First-principles data

a-InGaZnO4 at a low density of 5.53 g/cm³, O atom (bonded to 3 In; 3.32 Å from the defect) at an O vacancy (charge 0; the missing O was bonded to 4 In; nearest metals In at 2.0 Å, In at 2.1 Å, In at 2.5 Å, In at 2.5 Å and Ga at 3.5 Å)
functional: r2SCAN
remark: such values missed their lab check; a learned potential made the glass
quadrupole coupling C_Q of ¹⁷O: 5.16 MHz
field-gradient asymmetry η: 0.40